With HSE06, we obtain for Al3 As4 In2 P1 (010) [Cm] (thickness t = 4.1 Å) a calculated band gap of 2.6 eV. Calculations on Ag1 Ba1 Zn2 (11$\bar{2}$0) [R$\bar{3}$m] (thickness t = 6.7 Å) with HISS+SOC yield a calculated band gap of 0.0 eV. Calculations on a film with its surfaces parallel to the (10$\bar{1}$0) planes of Co3 Ge1 Hf2 (thickness t ≈ 9 Å (ordered-cell indices)) with HISS yield a calculated band gap of 0.0 eV. With HSE06, we obtain for Br1 Cl5 Pt1 Tl2 (100) [I4mm] (thickness t = 10.4 Å) a calculated band gap of 2.8 eV. Calculations on Nb3 O10 V1 [P1] with HSE06 yield a calculated band gap of 3.4 eV. With HSE06, we obtain for Al2 Ga1 N2 P1 [Cm] a calculated band gap of 0.6 eV. With PBEsol, we obtain for Cl4 K1 Tl1 [I4$_{1}$/a] a calculated band gap of 2.3 eV. Calculations on Cu4 Ru1 Ta1 [F$\bar{4}$3m] with PBEsol yield a calculated band gap of 0.0 eV. Calculations on B1 C7 Nb4 [P$\bar{6}$m2] with r2SCAN yield a calculated band gap of 0.0 eV. Calculations on IrCoGa2 [P4/mmm] with HISS yield a calculated band gap of 0.0 eV. Calculations on the (010) surface of YNbN2O [Pmc21] (18.5 Å film) with r2SCAN yield a calculated band gap of 2.4 eV. Calculations on Br1 Cs5 H4 (110) [C2/m] (thickness t = 13.0 Å) with HSEsol yield a calculated band gap of 2.9 eV.